{"compound": "Al0.75Sc0.25N in the flat-layer P6_3/mmc-type hexagonal structure (planarity imposed), 2.08% of cation sites occupied by Gd", "system": "fully relaxed Al35Sc12GdN48 supercell, one special quasi-random structure", "method": "DFT (LDA)", "remark": "not checked against measurements", "energy difference from the wurtzite phase, E − E_wurtzite [meV per formula unit]": 77.6}
{"compound": "(Zn, Hf)-codoped AlN in the rocksalt structure (8.33% and 8.33% of cation sites, respectively)", "system": "fully relaxed Al40Zn4Hf4N48 supercell, one special quasi-random structure", "method": "r²SCAN+rVV10", "remark": "this method missed its lab check", "energy difference from the wurtzite phase, E − E_wurtzite [meV per formula unit]": 285.4}
{"compound": "hexagonal Al0.75Sc0.25N (layered, basal planes fixed flat) with site occupancies of 8.33% Hf (cation) and 8.33% C (anion)", "system": "fully relaxed Al32Sc12Hf4C4N44 supercell, one special quasi-random structure", "method": "r²SCAN+rVV10", "remark": "not checked against measurements", "energy difference from the wurtzite phase, E − E_wurtzite [meV per formula unit]": 97.5}
{"compound": "zinc-blende-type AlN alloyed with Sc at a cation fraction of 33.3%", "system": "fully relaxed Al32Sc16N48 supercell, one special quasi-random structure", "method": "DFT-r2SCAN", "remark": "not checked against measurements", "energy difference from the wurtzite phase, E − E_wurtzite [meV per formula unit]": 43.8}
{"compound": "GaN in the flat-layer P6_3/mmc-type hexagonal structure (planarity imposed), 8.33% of cation sites occupied by La", "system": "fully relaxed Ga44La4N48 supercell, one special quasi-random structure", "method": "DFT (LDA)", "remark": "not checked against measurements", "energy difference from the wurtzite phase, E − E_wurtzite [meV per formula unit]": 424.6}
{"compound": "zinc blende GaN with Sb on 8.33% of the cation sites", "system": "stress-free, one quasi-random Ga44Sb4N48 cell", "method": "r²SCAN+rVV10", "remark": "not checked against measurements", "energy difference from the wurtzite phase, E − E_wurtzite [meV per formula unit]": 17.4}
{"compound": "Al0.67Sc0.33N in the flat-layer P6_3/mmc-type hexagonal structure (planarity imposed), 8.33% of cation sites occupied by In", "system": "fully relaxed Al28Sc16In4N48 supercell, one special quasi-random structure", "method": "DFT-PBEsol", "remark": "not checked against measurements", "energy difference from the wurtzite phase, E − E_wurtzite [meV per formula unit]": 66.6}
{"compound": "zinc-blende-type Al0.75Sc0.25N alloyed with In at a cation fraction of 8.33%", "system": "fully relaxed Al32Sc12In4N48 supercell, one special quasi-random structure", "method": "HSE06 on r²SCAN+rVV10 geometries", "remark": "not checked against measurements", "energy difference from the wurtzite phase, E − E_wurtzite [meV per formula unit]": 95.1}
{"compound": "GaN in the flat-layer P6_3/mmc-type hexagonal structure (planarity imposed), 25% of cation sites occupied by In", "system": "fully relaxed Ga36In12N48 supercell, one special quasi-random structure", "method": "r²SCAN+rVV10", "remark": "not checked against measurements", "energy difference from the wurtzite phase, E − E_wurtzite [meV per formula unit]": 439.1}
{"compound": "Ca+Ti co-substituted GaN in the zinc blende structure (cation site fractions: Ca 8.33%, Ti 8.33%)", "system": "fully relaxed Ga40Ca4Ti4N48 supercell, one special quasi-random structure", "method": "r²SCAN+rVV10", "remark": "not checked against measurements", "energy difference from the wurtzite phase, E − E_wurtzite [meV per formula unit]": 14.7}
{"compound": "zinc-blende-type AlN alloyed with Sc at a cation fraction of 8.33%", "system": "fully relaxed Al44Sc4N48 supercell, one special quasi-random structure", "method": "DFT-r2SCAN", "remark": "not checked against measurements", "energy difference from the wurtzite phase, E − E_wurtzite [meV per formula unit]": 60.5}
{"compound": "layered hexagonal (held flat) GaN with Zn on 8.33% of the cation sites and O on 8.33% of the anion sites", "system": "stress-free, one quasi-random Ga44Zn4N44O4 cell", "method": "DFT (LDA)", "remark": "not checked against measurements", "energy difference from the wurtzite phase, E − E_wurtzite [meV per formula unit]": 439.1}